Simulation summary

Within GGA-PBEsol, tetragonal RuCo₄Al₅ in P4/mmm is found to have a stiffness matrix element C33 of 342.5 GPa, a stiffness matrix element C44 of 143.7 GPa, a Poisson's ratio (Hill) of 0.239, a polycrystalline P-wave velocity of 7.364 km s⁻¹, a S-wave velocity of the polycrystalline material of 4.314 km s⁻¹ and a θ_D from elastic constants of 627.7 K. Within GGA-PBEsol, RbGaBiH in P3m1 is found to have a stiffness matrix element C33 of 25.11 GPa, a stiffness matrix element C44 of 12.37 GPa and a Poisson's ratio (Hill) of 0.254. Hf4VC5 in I4/mmm was studied in GGA-PBEsol, where its stiffness matrix element C33 equals 566.4 GPa, its stiffness matrix element C44 equals 173.2 GPa, its Poisson's ratio (Hill) equals 0.200, its polycrystalline P-wave velocity equals 6.561 km s⁻¹, its S-wave velocity of the polycrystalline material equals 4.018 km s⁻¹ and its θ_D from elastic constants equals 583.5 K. Within GGA-PBEsol, tetragonal TaWN in P4/nmm is found to have a stiffness matrix element C33 of 583.4 GPa, a stiffness matrix element C44 of 157.6 GPa, a Poisson's ratio (Hill) of 0.266, a polycrystalline P-wave velocity of 5.908 km s⁻¹, a S-wave velocity of the polycrystalline material of 3.334 km s⁻¹ and a θ_D from elastic constants of 478.9 K. tetragonal ZrV₂B₂ in I4/mmm was studied in GGA-PBEsol, where its stiffness matrix element C33 equals 504.8 GPa, its stiffness matrix element C44 equals 173.2 GPa and its Poisson's ratio (Hill) equals 0.259. tetragonal LaIr₂Ge in I4₁/amd was studied in GGA-PBEsol, where its stiffness matrix element C33 equals 266.5 GPa, its stiffness matrix element C44 equals 50.55 GPa and its Poisson's ratio (Hill) equals 0.337. Within GGA-PBEsol, Nb7Mo in I4/mmm is found to have a stiffness matrix element C33 of 279.8 GPa, a stiffness matrix element C44 of 15.34 GPa and a Poisson's ratio (Hill) of 0.435. Within DFT-LDA, tetragonal BaSr₃Sb₂O in I4mm is found to have a stiffness matrix element C33 of 66.29 GPa, a stiffness matrix element C44 of 21.66 GPa, a Poisson's ratio (Hill) of 0.248, a polycrystalline P-wave velocity of 3.949 km s⁻¹, a S-wave velocity of the polycrystalline material of 2.287 km s⁻¹ and a θ_D from elastic constants of 243.0 K. HfTa3C2As2 in P3m1 was studied in GGA-PBEsol, where its stiffness matrix element C33 equals 386.8 GPa, its stiffness matrix element C44 equals 190.2 GPa, its Poisson's ratio (Hill) equals 0.239, its polycrystalline P-wave velocity equals 5.619 km s⁻¹, its S-wave velocity of the polycrystalline material equals 3.288 km s⁻¹ and its θ_D from elastic constants equals 447.9 K. Within GGA-PBEsol, tetragonal LaTa₂Ir₂ in I4/mmm is found to have a stiffness matrix element C33 of 218.1 GPa, a stiffness matrix element C44 of 52.00 GPa and a Poisson's ratio (Hill) of 0.344. NbV5W4 in P4/mmm was studied in GGA-PBEsol, where its stiffness matrix element C33 equals 366.8 GPa, its stiffness matrix element C44 equals 42.86 GPa, its Poisson's ratio (Hill) equals 0.389, its polycrystalline P-wave velocity equals 5.076 km s⁻¹, its S-wave velocity of the polycrystalline material equals 2.165 km s⁻¹ and its θ_D from elastic constants equals 299.7 K. rhombohedral Pt₃Cu₂ in R3̄m was studied in GGA-PBEsol, where its stiffness matrix element C33 equals 363.6 GPa, its stiffness matrix element C44 equals 59.11 GPa, its Poisson's ratio (Hill) equals 0.340, its polycrystalline P-wave velocity equals 4.549 km s⁻¹, its S-wave velocity of the polycrystalline material equals 2.238 km s⁻¹ and its θ_D from elastic constants equals 312.4 K. Ti2CrIr in P4/mmm was studied in r²SCAN, where its stiffness matrix element C33 equals 368.9 GPa, its stiffness matrix element C44 equals 87.19 GPa, its Poisson's ratio (Hill) equals 0.306, its polycrystalline P-wave velocity equals 5.841 km s⁻¹, its S-wave velocity of the polycrystalline material equals 3.086 km s⁻¹ and its θ_D from elastic constants equals 424.3 K. Within GGA-PBEsol, tetragonal LaRu₂Si₂N in I4/mmm is found to have a stiffness matrix element C33 of 278.1 GPa, a stiffness matrix element C44 of 63.01 GPa and a Poisson's ratio (Hill) of 0.344. tetragonal HfTa₂Ge₂ in P4/mbm was studied in GGA-PBEsol, where its stiffness matrix element C33 equals 292.9 GPa, its stiffness matrix element C44 equals 122.2 GPa, its frequency of the highest optical mode at Γ in the computed cell equals 277.1 cm^-1, its Poisson's ratio (Hill) equals 0.257, its polycrystalline P-wave velocity equals 4.937 km s⁻¹ and its S-wave velocity of the polycrystalline material equals 2.825 km s⁻¹. Within r²SCAN, Pd3PtZn2 in P4/mmm is found to have a stiffness matrix element C33 of 210.1 GPa, a stiffness matrix element C44 of 93.85 GPa, a Poisson's ratio (Hill) of 0.348, a polycrystalline P-wave velocity of 4.595 km s⁻¹, a S-wave velocity of the polycrystalline material of 2.221 km s⁻¹ and a θ_D from elastic constants of 306.4 K. tetragonal RhPd₈ in I4/mmm was studied in GGA-PBEsol, where its stiffness matrix element C33 equals 265.1 GPa, its stiffness matrix element C44 equals 86.57 GPa, its Poisson's ratio (Hill) equals 0.366, its polycrystalline P-wave velocity equals 4.938 km s⁻¹, its S-wave velocity of the polycrystalline material equals 2.268 km s⁻¹ and its θ_D from elastic constants equals 312.5 K. Within GGA-PBEsol, rhombohedral LuCuO₂ in R3̄m is found to have a stiffness matrix element C33 of 320.9 GPa, a stiffness matrix element C44 of 14.66 GPa and a Poisson's ratio (Hill) of 0.371. Within rVV10, trigonal La₂PbI₂ in P3̄m1 is found to have a stiffness matrix element C33 of 29.74 GPa, a stiffness matrix element C44 of 9.99 GPa and a Poisson's ratio (Hill) of 0.294. rhombohedral AcGaF₆ in R3̄m was studied in GGA-PBEsol, where its stiffness matrix element C33 equals 224.0 GPa, its stiffness matrix element C44 equals 32.28 GPa, its Poisson's ratio (Hill) equals 0.331, its polycrystalline P-wave velocity equals 4.928 km s⁻¹, its S-wave velocity of the polycrystalline material equals 2.478 km s⁻¹ and its θ_D from elastic constants equals 355.0 K. Within GGA-PBEsol, tetragonal Al₂SnTe in I4̄2d is found to have a stiffness matrix element C33 of 67.84 GPa, a stiffness matrix element C44 of 29.27 GPa, a frequency of the highest optical mode at Γ in the computed cell of 333.7 cm^-1, a Poisson's ratio (Hill) of 0.282, a polycrystalline P-wave velocity of 4.289 km s⁻¹ and a S-wave velocity of the polycrystalline material of 2.361 km s⁻¹. Within GGA-PBEsol, hexagonal Cs₂NaAs in P6₃/mmc (remark: doubtful: it relaxed to a cell whose proportions differ from the given one's by over 8%) is found to have a stiffness matrix element C33 of 10.09 GPa, a stiffness matrix element C44 of 10.15 GPa, a frequency of the highest optical mode at Γ in the computed cell of 145.5 cm^-1, a Poisson's ratio (Hill) of 0.245, a polycrystalline P-wave velocity of 2.330 km s⁻¹ and a S-wave velocity of the polycrystalline material of 1.354 km s⁻¹. Within GGA-PBEsol, Nb3V4Sn2 in P-3m1 is found to have a stiffness matrix element C33 of 306.3 GPa, a stiffness matrix element C44 of 54.35 GPa, a Poisson's ratio (Hill) of 0.352, a polycrystalline P-wave velocity of 5.508 km s⁻¹, a S-wave velocity of the polycrystalline material of 2.633 km s⁻¹ and a θ_D from elastic constants of 349.5 K. Within GGA-PBEsol, Ca2CuAl3 in P63/mmc is found to have a stiffness matrix element C33 of 132.8 GPa, a stiffness matrix element C44 of 42.69 GPa, a Poisson's ratio (Hill) of 0.212, a polycrystalline P-wave velocity of 6.251 km s⁻¹, a S-wave velocity of the polycrystalline material of 3.779 km s⁻¹ and a θ_D from elastic constants of 460.4 K. tetragonal ScTi₄Rh₅ in P4/mmm was studied in GGA-PBEsol, where its stiffness matrix element C33 equals 254.7 GPa, its stiffness matrix element C44 equals 60.23 GPa, its Poisson's ratio (Hill) equals 0.367, its polycrystalline P-wave velocity equals 5.615 km s⁻¹, its S-wave velocity of the polycrystalline material equals 2.571 km s⁻¹ and its θ_D from elastic constants equals 351.2 K. tetragonal CsKMg₂Sb₂ in P4mm was studied in GGA-PBEsol, where its stiffness matrix element C33 equals 22.55 GPa, its stiffness matrix element C44 equals 7.78 GPa, its Poisson's ratio (Hill) equals 0.244, its polycrystalline P-wave velocity equals 3.051 km s⁻¹, its S-wave velocity of the polycrystalline material equals 1.776 km s⁻¹ and its θ_D from elastic constants equals 181.4 K. Within HSE, Zr5Zn in P4/mmm is found to have a stiffness matrix element C33 of 116.3 GPa, a stiffness matrix element C44 of 66.58 GPa and a Poisson's ratio (Hill) of 0.303. YPd7Si2 in I4/mmm was studied in GGA-PBEsol, where its stiffness matrix element C33 equals 262.6 GPa, its stiffness matrix element C44 equals 42.35 GPa, its Poisson's ratio (Hill) equals 0.348, its polycrystalline P-wave velocity equals 5.072 km s⁻¹, its S-wave velocity of the polycrystalline material equals 2.450 km s⁻¹ and its θ_D from elastic constants equals 327.3 K. Within GGA-PBEsol, tetragonal ordered Zr₀.₈Ti₀.₂N in I4/m is found to have a stiffness matrix element C33 of 582.5 GPa, a stiffness matrix element C44 of 127.3 GPa, a Poisson's ratio (Hill) of 0.250, a polycrystalline P-wave velocity of 8.297 km s⁻¹, a S-wave velocity of the polycrystalline material of 4.793 km s⁻¹ and a θ_D from elastic constants of 704.8 K. Within GGA-PBEsol, Sc4Pt2AuAg in R-3m is found to have a stiffness matrix element C33 of 182.1 GPa, a stiffness matrix element C44 of 32.02 GPa, a Poisson's ratio (Hill) of 0.368, a polycrystalline P-wave velocity of 4.190 km s⁻¹, a S-wave velocity of the polycrystalline material of 1.916 km s⁻¹ and a θ_D from elastic constants of 244.8 K. tetragonal TiRu₃Al₂ in P4/mmm was studied in GGA-PBEsol, where its stiffness matrix element C33 equals 370.8 GPa, its stiffness matrix element C44 equals 99.08 GPa, its Poisson's ratio (Hill) equals 0.291, its polycrystalline P-wave velocity equals 6.675 km s⁻¹, its S-wave velocity of the polycrystalline material equals 3.627 km s⁻¹ and its θ_D from elastic constants equals 505.7 K. hexagonal Ga₂AlN₂P in P6₃mc was studied in HSE, where its stiffness matrix element C33 equals 306.8 GPa, its stiffness matrix element C44 equals 69.69 GPa, its Poisson's ratio (Hill) equals 0.261 and its theoretical Vickers hardness (H_v, empirical model) equals 12.24 GPa.